{"formula": "monoclinic RhTeCl", "sg": "C2/m", "xc": "rev-vdW-DF2", "orientationally averaged effective hole mass (harmonic average) [m_e]": 1.009}
{"formula": "rhombohedral TiSHCl", "sg": "R3m", "xc": "mBJ", "absorption edge at α = 10 μm⁻¹ [eV]": 1.906, "spectral reflectance at 589 nm [%]": 29.03, "refractive index at 589 nm": 3.126, "imaginary refractive index (589 nm)": 0.771, "refractive index at 193 nm": 1.609, "imaginary refractive index (193 nm)": 1.602}
{"formula": "rhombohedral HgIn4P4S", "sg": "R3m", "xc": "r2SCAN", "effective mass of electrons [m_e]": 0.07}
{"formula": "WCo3Si5", "sg": "I-4m2", "xc": "AM05", "enthalpy of formation [eV per atom]": -0.48}
{"formula": "C2I4O2Pt2", "sg": "C2/c", "case": "at 6 GPa", "xc": "r²SCAN+rVV10", "effective mass of electrons [m_e]": 0.73}
{"formula": "orthorhombic ScSnBr5", "sg": "Immm", "xc": "PBEsol", "enthalpy of formation [eV per atom]": -1.35}
{"formula": "tetragonal MgZr2Pt9", "sg": "P4/mmm", "xc": "EAM (force field)", "B_0 [GPa]": 127}
{"formula": "orthorhombic Y3Lu3Al2N", "sg": "Fmm2", "xc": "PBEsol", "remark": "without LO-TO splitting", "top zone-centre optical mode [cm-1]": 426}
{"formula": "tetragonal Fe2C (diiron carbide)", "sg": "I4/mcm", "case": "under 12 GPa pressure", "xc": "PBEsol", "calculated energy gap [eV]": 0.00}
{"formula": "tetragonal Y2MnZn4Ga3", "sg": "P-4m2", "xc": "PBEsol", "remark": "without LO-TO splitting", "top zone-centre optical mode [cm-1]": 263}
{"formula": "CuMn2InS4", "sg": "I-42m", "xc": "LDA", "remark": "doubtful: it includes the strain energy of another functional's geometry", "enthalpy of formation [eV per atom]": -0.59}
{"formula": "HfAgF6", "sg": "Fm-3m", "xc": "PET-MAD-S 1.6 (machine-learned potential)", "enthalpy of formation [eV per atom]": -2.95}
{"formula": "tetragonal Sb4GaN4As", "sg": "I-4m2", "case": "at the lattice parameters of In4GaN4As", "xc": "r2SCAN", "remark": "doubtful", "density of states within about 0.2 eV of the Fermi energy [states/eV per atom]": 0.396}
{"formula": "monoclinic InSbF6", "sg": "C2/m", "xc": "HSE06", "remark": "doubtful: the cell may not be fully relaxed", "V/N [A^3/atom]": 18.8}
{"formula": "monoclinic ordered K0.5Rb0.5CdIrCl6", "sg": "C2", "case": "ε = +2% along [100], all other strain components zero", "xc": "PBEsol", "remark": "doubtful", "orientationally averaged effective hole mass (harmonic average) [m_e]": 2.866}
{"formula": "tetragonal NaMoIn2F6", "sg": "I4/mmm", "xc": "PBEsol", "maximum spin magnetic moment on a single atom [Bohr magnetons]": 2.417}